First-principles data

According to DFT-PBEsol, trigonal Ag2 Al1 Co1 [P3m1, no. 156] (uniaxial [11-20] strain of +0.75%) has a lattice constant a of 2.800 Å, a lattice constant c of 8.559 Å, a density of 8.574 g/cm³, a mean distance to the nearest neighbour of 2.563 Å, a shortest distance from Al to its first shell of neighbours of 2.404 Å and a longest distance from Al to its first shell of neighbours of 2.407 Å.
At the DFT-r2SCAN level, Sn3Ge3N8 [C2] shows a lattice constant a of 10.02 Å, a lattice constant b of 7.193 Å, a lattice constant c of 7.014 Å, a density of 6.239 g/cm³, a mean distance to the nearest neighbour of 1.888 Å and a β of the conventional cell of 133.8 °.
At the DFT (LDA) level, monoclinic Cu1 Ni1 Rh2 [Cm, no. 8] shows a lattice constant a of 9.397 Å, a lattice constant b of 2.626 Å, a lattice constant c of 4.379 Å, a density of 11.32 g/cm³, a mean distance to the nearest neighbour of 2.524 Å and a β of the conventional cell of 117.1 °.
At the DFT-PBEsol level, monoclinic Cd1 Cu2 Mg1 O4 [Pm, no. 6] (ordered Pm structure with 62% unlike-atom pairs) shows a lattice constant a of 5.281 Å, a lattice constant b of 3.320 Å, a lattice constant c of 5.621 Å, a density of 5.556 g/cm³ and a mean distance to the nearest neighbour of 1.967 Å.